First-principles data

We ran rev-vdW-DF2 on the reaction Ta(NH)Br* → TaBr* + NH* on N-terminated ε-TaN(10-11) (remark: the saddle has no imaginary mode on a rigid slab) and found that its r(Ta···N) of the scissile bond in the transition structure is 3.22 angstrom, its net adsorbate charge at the transition state from Bader analysis is -0.34 e and its ZPE correction to E$_a$,fwd is -0.02 eV.